First-principles data

Crystal; Space group; System; Functional; Remark; Strain perpendicular to the (0001) plane [%]
Ti₂ZrHf₂N₅; R3m, #160; biaxially strained by +0.75% in the (0001) plane; LDA; -; -0.606
WVZrC₂; R3m, #160; biaxially strained by +1.2% in the (0001) plane; PBEsol; -; -0.843
NiRu; R3̄m, #166; biaxially strained by +1.6% in the (0001) plane; LDA; doubtful; -0.972
PbSi₂Ge₃; P3m1, #156; biaxially strained by +1.5% in the (0001) plane; PBE; -; -0.866
WMoS4; P-6m2; +0.75% biaxial strain in the (0001) plane; PBE+D3(BJ); -; -0.242
TiCrCN; R3m, #160; biaxially strained by -2% in the (0001) plane; PBEsol; -; 1.160
LiScS2; P3m1; -1% biaxial strain in the (0001) plane; PBE+D3(BJ); -; 0.939
Ge₃Bi₂Te₆; R3m, #160; biaxially strained by +1.6% in the (0001) plane; rev-vdW-DF2; -; -1.586
Ge₂BiGaTe₅; P3m1, #156; biaxially strained by -4.5% in the (0001) plane; rev-vdW-DF2; -; 3.389
Li2Ca4ZnCd; R-3m; +3% biaxial strain in the (0001) plane; PBEsol; -; -1.607
NbLuSe₄; P6̄m2, #187; biaxially strained by +0.5% in the (0001) plane; PBE+D3(BJ); -; -0.331
Al₅P₂As₃; R3m, #160; biaxially strained by +0.5% in the (0001) plane; PBE; -; -0.239